Computed values

1. O₂PbSn (space group P4mm, #99), -1% strain applied along the [001] axis: PBE+D3(BJ) calculated energy gap 0.58 eV
2. O₆Sr₂TiZr (space group I4/m, #87), at 3 GPa: DFT (PBE) calculated lowest direct bandgap 2.627 eV
3. W2TiVO8 (space group Pmmm): DFT (PBE) (remark: doubtful) formation energy from the elements -2.25 eV/atom
4. CsCl-type LiAu (space group Pm-3m), +3% biaxial strain in the (111) plane: MACE-MPA-0 (machine-learned potential) total energy per atom referenced to zero strain 9.860 meV per atom, mean in-plane normal stress in the tension-positive convention 3.205 GPa